DFT results

At the scalar-relativistic r2SCAN level, an isolated neutral Be–Ar atom pair (spin-polarized (unrestricted), lowest state found) shows a 2M_S at R = 3.5 Å of 0.00.
According to r2SCAN meta-GGA, Sb on a lattice site complexed with S on a lattice site in germanium (at the measured lattice, charge +1, C3v symmetry, local vibrational mode: the only one, 2-fold degenerate) has a harmonic vibrational frequency of 305 cm⁻¹, a harmonic frequency calculated in the 64-atom host supercell with one k-point of 305 cm⁻¹ and a harmonic frequency with ³⁴S substituted for the defect's ³²S of 300 cm⁻¹.
At the harmonic transition-state theory on rev-vdW-DF2 level, the process Mo(NH₂)I₄(a) → Mo(HI)(NH)I₃(a) on a β-Mo₂N(001) slab terminated by Mo/N (remark: this method missed its lab check on barriers; the program warned about an electronic state; only an estimate, as no saddle converged) shows a decadic logarithm of the backward rate coefficient in s⁻¹ at 300 °C of 13.0.
According to HSE06 hybrid DFT, a vacancy of Se beside a vacancy of Se across the layer in free-standing monolayer SnSe (puckered) (remark: one charge is never the lowest in HSE06 (negative U); an unsure charge correction; such values missed their lab check) has a double donor level (+1/+2) above E_v of 0.45 eV, a double donor level (+1/+2) below E_c of 1.15 eV and a defect level ε(+2/+1) with respect to the vacuum level of -4.33 eV.
According to DFT (PBEsol), rock-salt MgO ((001) film clamped to the lattice of NbN, space group I4/mmm, pseudocubic axes a ≤ b, single domain at 0 K and fixed strain) (remark: not checked against measurements; r2SCAN+rVV10 misses the rise in permittivity seen in real (Be,Mg)O films) has an effective out-of-plane k value over ±1 MV/cm of 7.50, a P_ind normal to the film (E = 1 MV/cm) of 0.58 μC/cm2 and an electrostatic energy density stored at 1 MV/cm along the film normal of 0.29 J/cm³.
According to RPBE ΔSCF on r2SCAN+rVV10 geometries, a surface Ru atom (bonded to 6 Al and 4 Ru, and to W and Cl of the adsorbate; 0.2 Å above the adsorbate-free surface's top heavy atom; one of 2 alike) beside reacted WCl6 (split into Cl4W (on Al and Ru) and 2 × Cl (on Al and Ru)) on pristine RuAl(110) (θ = 1.00 nm⁻²) (remark: its lab check passed, but had no case like this; its calibration, in a metal, may not carry over; other products may be lower) has an E_B(Ru 3d5/2) (E_F = 0, calibrated to one experimental line) of 279.49 eV.
According to optB88-vdW//r2SCAN+rVV10, the reaction O-H* + MoCl5 → O-MoCl4* + HCl at a full inhibitor layer of acetylacetone (enol) (bound by Hacac + OH* → C5H7O2* + H2O; 3.0 per nm²) on hydroxylated monoclinic ZrO2(-111), with 4.5 bridging OH per nm² (1.33 nm² cell) (remark: not checked against measurements; an unconfirmed saddle; the adsorbed precursor is ionized, so this holds only at about one per cell) has a transition-state energy relative to the adsorbed state of 2.06 eV.
At the r2SCAN-D4//ωB97X-D3(BJ) level, the gas-phase dissociative electron attachment e⁻ + Mo(cod)(CO)3 → Mo(CO)3⁻ + cod (cod: 1,5-cyclooctadiene) (remark: not checked against measurements) shows a thermodynamic threshold (T = 0 K) of 1.04 eV.
According to ωB97M-V//ωB97X-D3(BJ), the gas-phase dissociation PtCl2(CO)2⁺ → PtCl(CO)2⁺ + Cl (remark: not checked against measurements) has a D(0 K) of 2.04 eV.
At the CCSD(T)//ωB97X-D3(BJ) level, the gas-phase ion-pair formation e⁻ + AlMe2(iPr) → AlMe(iPr)⁺ + CH3⁻ + e⁻ (remark: not checked against measurements) shows a thermodynamic threshold (T = 0 K) of 9.54 eV.
According to ωB97M-V//ωB97X-D3(BJ), gaseous Ta(NtBu)Br2 (name: dibromo(tert-butylimido)tantalum) has a Ta 5d contribution to the orbital from which the electron is removed in vertical ionisation of 71 %, a Ta 6s contribution to the orbital from which the electron is removed in vertical ionisation of 26 % and an RMS radius of the vertically ionized orbital of 1.5 Å.
At the vdW-DF2 level, hexafluoroacetylacetone (enol) adsorbed on bare NiSi(010), in the setting Pnma, whose b is the shortest axis (molecular adsorption, coverage 0.89 nm⁻²) (remark: not checked against measurements; the thin slab distorts; the surface is metastable, as it has a lower form) shows an adsorbate binding energy E_b (more negative = stronger binding) of -1.14 eV.
At the RPBE at r2SCAN's lattice level, a C substitutional on O complexed with a C substitutional on O in c-indium(III) oxide (charge +4, C1 symmetry, local vibrational mode: the highest of 6 found about its light atoms, shared by the defect's C and C) (remark: its lab check passed, but had no case like this; further local modes may be missing) shows a harmonic vibrational frequency of 1387 cm⁻¹.
At the r2SCAN meta-GGA level, an In atom (neighbours O at 2.03, 2.06, 2.06 and 2.11 Å; nearest metal Zn at 3.15 Å; 2.37 Å from the defect) at an O vacancy (charge +2; the missing O was bonded to 3 In and 1 Ga; nearest metals In at 2.2 Å, In at 2.4 Å, Ga at 2.6 Å, In at 2.8 Å and In at 3.8 Å) in amorphous In-Ga-Zn oxide (In:Ga:Zn = 4:1:1) (remark: not checked against measurements; a learned potential made the glass; without the cell's charged background, about 0.2 eV higher per unit of positive charge; with the core hole its sign may differ) shows an initial-state indium 1s core-electron binding energy minus its mean value in the film without defects of 0.90 eV and a change in the atom's initial-state In 1s binding energy on introducing the defect of 0.64 eV.
According to DFT (PBEsol), (0001) cleavage of cobalt (P6₃/mmc) (cleaved between atomic layers spaced 1.98 Å apart) has a surface broken bond density D_b of 57.4 per nm² and a longitudinal stiffness coefficient C_nnnn along the plane normal n of 471 GPa.
At the optB86b-vdW level, bilayer SnS₂ (antiparallel, AbC AcB stacking) (under +4% biaxial strain, stacking listed bottom to top, anions in uppercase) (remark: not checked against measurements; sensitive to the choice of valence shells) shows a distance from the top atomic plane of the lower layer to the bottom atomic plane of the upper layer of 2.826 Å.